Relaxed structures from a DFT study of the ligand transfer F* + TiCl4 → Cl* + TiFCl3, which hands Cl to a top Zr atom (originally bonded to 5 F and 3 O) on fluorinated monoclinic ZrO2(-111), with 18.0 F per nm²

They can include metastable forms and reference structures, such as a clean host or a free molecule. Learned potentials proposed many of the starting structures, and made any amorphous part.

A slab (Cl4F48O48TiZr36), relaxed in r2SCAN+rVV10 with the first 48 atoms held:
137
Lattice="11.9703 0 0 -4.9808 11.1149 0 0 0 27.5" pbc="T T F"
F 9.416 1.998 6.005
F 3.769 5.708 6.004
F -1.879 9.416 6
F 6.556 1.361 6.582
F 0.907 5.067 6.582
F 7.224 8.771 6.582
F 2.499 2.951 6.812
F 8.819 6.657 6.812
F 3.168 10.36 6.813
F -0.054 2.424 6.918
F 6.268 6.127 6.92
F 0.618 9.832 6.919
F 1.662 0.015 7.116
F 7.983 3.722 7.116
F 2.332 7.427 7.116
F 10.669 0.321 7.457
F 5.018 4.027 7.456
F -0.633 7.733 7.457
Zr 9.733 2.516 7.792
Zr 4.082 6.221 7.793
Zr -1.568 9.925 7.79
O 4.276 0.652 7.855
O -1.375 4.358 7.854
O 4.945 8.062 7.856
Zr 6.382 0.217 8.083
Zr 0.73 3.923 8.081
Zr 7.05 7.628 8.082
Zr 3.832 2.529 8.253
Zr -1.818 6.235 8.253
Zr 4.502 9.94 8.254
F 8.421 0.907 8.529
F 2.77 4.612 8.528
F -2.88 8.319 8.529
Zr 0.496 0.382 8.725
Zr 6.815 4.087 8.724
Zr 1.165 7.793 8.724
F 1.828 2.098 8.913
F 8.149 5.802 8.914
F 2.499 9.507 8.915
O 5.924 2.207 8.965
O 0.273 5.912 8.964
O 6.593 9.617 8.966
O -0.662 2.122 9.224
O 5.658 5.827 9.225
O 0.008 9.533 9.225
O 8.57 3.279 9.473
O 2.92 6.984 9.473
O -2.73 10.69 9.473
O 3.853 2.937 10.207
O -1.791 6.682 10.19
O 4.508 10.356 10.231
O 0.998 3.957 10.516
O 7.319 7.67 10.545
O 6.684 0.239 10.572
O 0.222 0.295 10.843
O 6.543 3.967 10.837
O 0.899 7.711 10.846
Zr 5.561 2.019 11.158
Zr -0.127 5.742 11.165
Zr 6.204 9.452 11.193
O 4.255 0.478 11.342
Zr -0.288 2.377 11.322
O -1.428 4.163 11.267
Zr 6.035 6.067 11.3
O 4.925 7.858 11.357
Zr 0.416 9.783 11.358
Zr 8.615 3.521 11.516
O 4.044 5.44 11.485
Zr 2.949 7.241 11.533
O -1.553 9.168 11.537
Zr -2.684 10.959 11.521
O 9.72 1.724 11.56
Zr 2.788 3.889 11.73
Zr -2.839 7.591 11.74
Zr 8.483 0.111 11.855
O 1.783 1.918 12.011
O 8.09 5.594 11.976
O 2.471 9.276 12.12
O 1.646 5.665 12.379
O -3.937 9.408 12.387
O 7.325 1.934 12.459
O 4.544 3.017 12.713
O -1.229 6.584 12.707
O 5.135 10.296 12.764
O -0.194 2.824 13.365
O 5.977 6.113 13.375
O 0.526 10.179 13.4
O 3.285 7.344 13.65
O 2.601 0.121 13.676
O 8.861 3.74 13.655
O 8.626 7.37 13.807
O 2.426 3.731 13.889
F 0.164 0.161 13.99
F 0.726 7.531 14.022
Zr 1.469 1.881 14.09
Zr 7.79 5.506 14.056
O 3.065 11.036 14.1
Zr 2.166 9.143 14.24
F 6.344 8.585 14.338
F 5.484 1.424 14.445
F 6.504 3.745 14.546
F -0.13 5.139 14.516
O -1.48 9.041 14.468
O 9.832 1.567 14.594
Zr 7.795 1.94 14.613
Zr -3.557 9.383 14.648
Zr 4.398 3.396 14.713
Zr 1.97 5.766 14.66
Zr -1.317 7.112 14.778
Zr 5.281 10.777 14.919
Zr -0.703 10.845 15.014
Zr -1.379 3.431 15.136
O 4.014 5.299 15.104
Zr 4.961 7.078 15.061
F 4.093 9.08 15.249
F 3.156 1.864 15.413
F 9.504 5.456 15.39
F 0.284 2.125 15.731
F 6.798 6.152 15.726
F 2.389 7.42 15.847
F 0.937 9.694 15.794
F 8.671 3.19 16.042
F 6.98 10.081 16.019
F -3.009 7.998 16.078
F -2.545 10.597 16.057
F 1.714 4.722 16.236
F -0.235 6.992 16.348
F 6.984 1.378 16.368
F 5.076 3.061 16.586
F 4.685 0.47 16.852
F -0.958 3.949 16.892
F 4.99 7.39 16.919
Cl 9.564 0.099 17.154
Ti 5.778 1.718 18.085
Cl 7.145 3.276 18.771
Cl 1.604 11.082 19.101
Cl 3.99 2.148 19.258

A slab (Cl4F48O48TiZr36), relaxed in r2SCAN+rVV10 with the first 48 atoms held:
137
Lattice="11.9703 0 0 -4.9808 11.1149 0 0 0 27.5" pbc="T T F"
F 9.416 1.998 6.005
F 3.769 5.708 6.004
F -1.879 9.416 6
F 6.556 1.361 6.582
F 0.907 5.067 6.582
F 7.224 8.771 6.582
F 2.499 2.951 6.812
F 8.819 6.657 6.812
F 3.168 10.36 6.813
F -0.054 2.424 6.918
F 6.268 6.127 6.92
F 0.618 9.832 6.919
F 1.662 0.015 7.116
F 7.983 3.722 7.116
F 2.332 7.427 7.116
F 10.669 0.321 7.457
F 5.018 4.027 7.456
F -0.633 7.733 7.457
Zr 9.733 2.516 7.792
Zr 4.082 6.221 7.793
Zr -1.568 9.925 7.79
O 4.276 0.652 7.855
O -1.375 4.358 7.854
O 4.945 8.062 7.856
Zr 6.382 0.217 8.083
Zr 0.73 3.923 8.081
Zr 7.05 7.628 8.082
Zr 3.832 2.529 8.253
Zr -1.818 6.235 8.253
Zr 4.502 9.94 8.254
F 8.421 0.907 8.529
F 2.77 4.612 8.528
F -2.88 8.319 8.529
Zr 0.496 0.382 8.725
Zr 6.815 4.087 8.724
Zr 1.165 7.793 8.724
F 1.828 2.098 8.913
F 8.149 5.802 8.914
F 2.499 9.507 8.915
O 5.924 2.207 8.965
O 0.273 5.912 8.964
O 6.593 9.617 8.966
O -0.662 2.122 9.224
O 5.658 5.827 9.225
O 0.008 9.533 9.225
O 8.57 3.279 9.473
O 2.92 6.984 9.473
O -2.73 10.69 9.473
O 3.854 2.933 10.201
O -1.805 6.675 10.193
O 4.507 10.351 10.23
O 1.007 3.952 10.506
O 7.306 7.676 10.524
O 6.68 0.224 10.565
O 0.226 0.292 10.844
O 6.539 3.969 10.842
O 0.89 7.696 10.835
Zr 5.583 2.001 11.133
Zr -0.127 5.734 11.13
Zr 6.209 9.449 11.17
O 4.27 0.455 11.343
Zr -0.299 2.361 11.318
O -1.401 4.16 11.263
Zr 6.026 6.062 11.33
O 4.918 7.869 11.367
Zr 0.399 9.76 11.362
O 9.714 1.736 11.494
O 4.034 5.428 11.509
Zr 2.952 7.249 11.513
O -1.586 9.148 11.535
Zr -2.684 10.942 11.54
Zr 8.617 3.536 11.551
Zr 2.775 3.868 11.707
Zr -2.886 7.595 11.739
Zr 8.455 0.156 11.844
O 1.781 1.919 12.026
O 8.056 5.629 11.984
O 2.457 9.262 12.089
O 7.34 1.938 12.414
O 1.632 5.662 12.378
O -3.98 9.397 12.395
O 4.498 2.954 12.683
O -1.189 6.642 12.684
O 5.171 10.375 12.768
O -0.251 2.636 13.407
O 5.962 6.149 13.396
O 0.387 9.915 13.43
O 2.663 0.098 13.645
O 9.126 3.994 13.605
O 3.266 7.316 13.644
O 2.43 3.725 13.89
O -3.298 7.369 13.851
F 6.558 3.719 14.013
O 2.965 10.961 13.976
F 0.147 0.162 14.134
Zr 1.532 1.82 14.111
Zr 7.8 5.501 14.109
F 0.73 7.415 14.192
F 6.236 8.501 14.239
Zr 2.128 9.109 14.225
F 5.49 1.211 14.313
O 9.513 1.602 14.328
F -0.151 5.055 14.474
Zr 4.516 3.372 14.624
Zr 2.023 5.696 14.573
Zr -1.317 7.002 14.682
Zr 7.511 1.84 14.784
Zr -3.769 9.323 14.809
Zr 5.115 10.862 14.772
O -1.652 8.921 14.969
Zr -1.431 3.259 15.081
O 3.999 5.221 15.147
Zr 4.912 7.062 15.121
Zr -0.795 10.745 15.104
F 3.295 1.903 15.405
F 4.038 9.182 15.366
F 9.4 5.624 15.538
F 0.627 2.616 15.716
F 6.625 5.864 15.75
F 0.963 9.596 15.805
F 8.47 3.297 15.905
F 2.576 7.304 15.852
F 6.545 9.974 16.016
F -2.929 10.835 15.961
F 5.822 2.845 16.067
F 7.51 0.713 16.314
F 8.187 8.07 16.251
F 1.513 5.01 16.391
F -0.362 6.765 16.468
Cl 10.481 1.279 16.848
F -0.979 4.238 16.816
F 4.52 0.232 16.863
F 5.102 7.456 16.949
Ti 0.19 5.415 18.029
Cl 1.615 6.892 18.782
Cl 0.903 3.62 19.05
Cl -1.592 5.965 19.162
